DFT results

- (11-20) Mg3MoO6 surface (#146): band alignment in G0W0 (on r2SCAN's bands) G₀W₀ ionisation potential (IP) 8.82 eV, electron affinity χ of the lowest-energy surface from G_0W_0 4.37 eV
- NaTa3N4 (#164): PBE mean atomic volume 11.4 Å3/atom
- (11-21) NiPtSi surface (#189): BEEF-vdW, on RPBE's structures energy of adsorption Ead of carbon at the BEEF-vdW level 2.53 eV
- Ca3SnSe4 (I4132): r2SCAN E_form -1.82 eV per atom
- Ba2ZrTiO6 (#225): r2SCAN+rVV10 magnetic moment per atom 0.00 μ_B/atom
- HfZn (#221): r2SCAN density ρ 11.49 g/cm3, decomposition energy (negative if stable) 10 meV per atom, atomisation energy per atom 4.15 eV per atom, DOS at the Fermi level 0.23 per eV per atom
- La5InN4 (#65): PBE E_form -1.07 eV per atom
- BaCdZnF6 (#36): r2SCAN calculated direct band gap 4.65 eV
- Mg5Cu3Sb5 (#44): r2SCAN decomposition energy (negative if stable) 29 meV per atom, DOS at the Fermi level 0.31 per eV per atom
- NaAlGe2O6 (#146): r2SCAN mean atomic volume 9.5 Å3/atom
- (10-13) TlScS2 surface (#156): r2SCAN+rVV10 surface formation energy 0.42 J/m²
- HfNbSe (#129): r2SCAN+rVV10 magnetic moment per atom 0.00 μ_B/atom
- zinc-blende BePo (#216): HSE06 calculated band gap 2.21 eV
- Rb2TiI6 (Fm-3m), interstitial H: the study of a defect (r2SCAN+rVV10, against HSE06's band edges) defect formation energy at mid-gap under the most favorable growth conditions 1.39 eV, ΔE_form(H_i, q = +1) at the VBM 0.53 eV
- WMoO6 (#2): HSE06 calculated band gap 2.89 eV
- Zn2HfTiN4 (Pm): r2SCAN r2SCAN electronic dielectric constant 8.73
- ZnBeSe2 (#122): r2SCAN+rVV10 E_form -0.88 eV per atom
- (12-32) Ba12Ni7 surface (#166): r2SCAN surface formation energy 0.26 J/m²
- CsBa2NbO5 (#140): HSE06 calculated direct band gap 3.46 eV
- Cr2UO9 (P-1): r2SCAN+rVV10 density ρ 4.40 g/cm3, decomposition energy (negative if stable) 0 meV per atom, atomisation energy per atom 5.48 eV per atom
- BaIr2Si2 (#139): r2SCAN magnetic moment per atom 0.00 μ_B/atom
- Co5Ni3Si4 (Pm): PBEsol mean atomic volume 10.4 Å3/atom
- zinc-blende BeTe: r2SCAN+rVV10 calculated band gap 2.29 eV [expt.: band gap 2.8 eV (zinc blende, 300 K, indirect, optical reflection)]
- TiN(001) + 1 Al + 2 H (structure 376855): PBEsol energy difference ΔE with respect to the starting configuration -5.20 eV
- Si: silicon with 1 In and 2 Si added, in charge state +2, structure 913acc: PBEsol energy difference ΔE with respect to the starting configuration -0.35 eV
- Th4Rh4PbSn (#83): r2SCAN mean atomic volume 23.1 Å3/atom
- MoSe2 grown at 700 °C (anion share 0.85) with Nb at a doping level of 10^20.3 cm⁻³: r2SCAN (remark: in holes, at the solubility limit) log₁₀ of the upper limit on doping in cm⁻³ 20.54
- CaPd3 (Pm-3m): r2SCAN E_form -0.53 eV per atom
- Ru: the Ru(0001) surface with 2 C and 2 O added, structure 4fc74c: r2SCAN energy difference ΔE with respect to the starting configuration -0.72 eV
- NiSi2-contacted silicon with a type-B interface and a doping level of 2.4×10²⁰/cm³: PBEsol W_sep 2.64 J/m², depth of the Fermi level EF inside the slab's energy bands 0.00 eV
- (112) LaCuSi surface (#109): RPBE (remark: on the Si side of (112), nearest to Si) E_ads(dissociated N2, adjacent fragments, RPBE) -1.16 eV
- LuAcIr (I4/mmm): r2SCAN density ρ 12.32 g/cm3, decomposition energy (negative if stable) 111 meV per atom, atomisation energy per atom 5.64 eV per atom, DOS at the Fermi level 1.04 per eV per atom